Simulation summary

- intermetallic Tb2Ni6Al9Sn [P6/mmm, No. 191]: r²SCAN bulk modulus 127 GPa
- La2Cu2O5 (lanthanum copper oxide) [Pbam, No. 55]: r2SCAN+U bulk modulus 133 GPa
- GaIrSe3 (gallium iridium selenide) [C2/m, No. 12]: r2SCAN+rVV10 bulk modulus 88 GPa
- intermetallic TiTaBi2 [P4mm, No. 99]: r2SCAN+D4 bulk modulus 48 GPa
- intermetallic IrPt2 [P63/mmc, No. 194]: r²SCAN bulk modulus 305 GPa
- Mn15WO32 (manganese tungsten oxide) [Fmmm, No. 69]: r2SCAN+U bulk modulus 229 GPa
- La2ZnO4 [Pnma]: r²SCAN bulk modulus 94 GPa
- Gd2Mo4O15 (gadolinium molybdenum oxide) [P-1, No. 2]: r²SCAN bulk modulus 63 GPa